First-principles data

[DD-PBE0 on HSE06 geometries] monoclinic ZrO₂, Zr vacancy defect (Vac_Zr), charge -3, spin 1/2, about C1 symmetry, nucleus: Zr with 7 O at 1.92 to 2.32 Å, 2.12 Å from the atom with the most spin (remark: this charge is never the stable one; the isotropic part is numerically unsure by about 3 MHz; the isotropic part lacks core polarization): ⁹¹Zr isotropic hyperfine coupling constant = 10.2 MHz